First-principles data

At the HSE06@PBE level, Sn3GeSi2N8 (Pm) (+2% uniaxial strain along [001], other dimensions held) shows a calculated smallest direct gap of 2.133 eV.
At the r2SCAN+rVV10 level, CdSnO2 (P4/nmm) shows a volume of 15.9 Å³/atom.
According to DFT (r2SCAN), 2H-SiC (P63mc) (started as wurtzite) has an energy relative to the P63mc structure of 4.18 meV/atom.
According to PBE+D3(BJ), WSeTe (No. 186) (ε_[11-20] = +2%, uniaxial) (remark: without LO-TO splitting) has a highest zone-center phonon of 277 cm-1.